DFT results

monoclinic zirconium dioxide [P2_1/c], Cl_O, at the 4e position, surrounded by 3 zirconium and 1 oxygen atoms averaging 2.21 Å away
functional: HSE06
remark: a lower state may be missing; a further charge may be stable; this method missed its lab check
highest stable charge: 1 e
lowest stable charge: -1 e

Al2SbAs [P-4m2], W_Al, chemically ordered alloy
functional: DD-RSH-CAM
highest stable charge: 1 e
lowest stable charge: 0.00 e

rhombohedral bismuth telluride [R-3m], O_i
functional: DD-RSH-CAM
remark: a lower state may be missing; a further charge may be stable; a charge may not be stable; this method missed its lab check
highest stable charge: 0.00 e
lowest stable charge: -2 e

Zn4SeS3 [P-43m], H on Se's site, an ordered alloy
functional: HSE06
remark: this method missed its lab check
highest stable charge: 1 e
lowest stable charge: -1 e

ferroelectric strontium bismuth tantalate, Ga_Ta
functional: r2SCAN with HSE06 band edges
remark: a further charge may be stable
highest stable charge: 1 e
lowest stable charge: -2 e

Al7BN8 [Cm], interstitial Li, an ordered alloy
functional: DD-RSH-CAM
remark: a lower state may be missing; the carriers may be the host's own; a further charge may be stable; this method missed its lab check
highest stable charge: 1 e
lowest stable charge: 0.00 e

B1 lead selenide, B_Pb
functional: DD-RSH-CAM
remark: this method missed its lab check
highest stable charge: 1 e
lowest stable charge: 0.00 e

ScAl7N8 [Cm], Be on Sc's site, an ordered alloy
functional: DD-RSH-CAM
remark: a further charge may be stable; this method missed its lab check
highest stable charge: 0.00 e

Mg3CdTe4 [P-43m], La_Mg, chemically ordered alloy
functional: r2SCAN+rVV10 with HSE06 band edges
remark: a further charge may be stable; this method missed its lab check
highest stable charge: 1 e
lowest stable charge: 0.00 e

GaAlSb2 [P-4m2], As_Ga, chemically ordered alloy
functional: DD-RSH-CAM
remark: a charge may not be stable
highest stable charge: 2 e

InAl3As4 [P-43m], interstitial Fe, an ordered alloy
functional: DD-RSH-CAM
remark: a lower state may be missing; this method missed its lab check
highest stable charge: 2 e
lowest stable charge: 0.00 e

zinc-blende indium antimonide [F-43m], Bi_In
functional: HSE06
remark: a further charge may be stable; a lower state may be missing; this method missed its lab check
highest stable charge: 1 e

ferroelectric lithium niobate [R3c], Br_O
functional: HSE06
remark: a further charge may be stable; a lower state may be missing; this method missed its lab check
highest stable charge: 7 e
lowest stable charge: -1 e

MgZn3Se4 [P-43m], Sb_Zn, chemically ordered alloy
functional: DD-RSH-CAM
highest stable charge: 3 e
lowest stable charge: -1 e

Ga3AlP4 [P-43m], Mo_Ga, chemically ordered alloy
functional: r2SCAN with HSE06 band edges
remark: a further charge may be stable
highest stable charge: 1 e
lowest stable charge: -1 e

bixbyite In2O3 [Ia-3], Al on In's site, on the 8a site with 6 O neighbours at a mean 2.18 Å
functional: r2SCAN with HSE06 band edges
remark: a further charge may be stable
highest stable charge: 1 e